Computed values

| Formula | Functional | Result |
|---|---|---|
| Cd(fluoropyrazine)(pyrazine)TaOF5 | r²SCAN-D4 | binding energy E$_{b}$ of adsorbed CO$_{2}$ 45.5 kJ/mol; binding energy E$_{b}$ of adsorbed C$_{2}$H$_{2}$ 48.9 kJ/mol |
| Si: the Si(001) surface with 2 Cl and 1 O added, structure 1fbbb5 | PBEsol | energy referenced to the starting point -0.54 eV |